Calculations on the etch step (*O)SiF3 + *Si-F → *O-*Si + SiF4(g) (SiF4 leaving, with a neighbour's F; once the site has reacted with 2 HF) on a-SiO$_{2}$ with 4.1 F atoms/nm² (at the Si that starts bonded to F at 1.56, F at 1.57, F at 1.57 and O at 1.60 Å, whose 1.60 Å bond breaks, 1.45 nm² cell) with r²SCAN+rVV10 (remark: one patch of a glass that a learned potential made; one site of one small amorphous model; the surface is metastable, as it has a lower form) yield a Si-F distance at the transition state (a bond that the reaction forms) of 1.68 Å, a silicon–fluorine separation in the transition state for the bond that breaks of 2.17 Å and a silicon–oxygen separation in the transition state for the bond that breaks of 1.87 Å.